| Crystal | Space group | System | Theory | Result |
|---|---|---|---|---|
| MnBr2 | P-3m1 | - | r2SCAN+rVV10 | exfoliation energy per unit area 12.72 meV/Å² |
| eta-Ta2N3 | Pnma | (201) surface | r2SCAN | surface energy per unit area 2.09 J/m2 |
| CaGa$_{2}$I$_{6}$ | R3 | - | r2SCAN+rVV10 | formation enthalpy -0.97 eV per atom |
| YB$_{6}$ | Pm$\bar{3}$m | - | RPA on RPBE's orbitals, for r2SCAN's lowest face | RPA surface energy 1.56 J/m2 |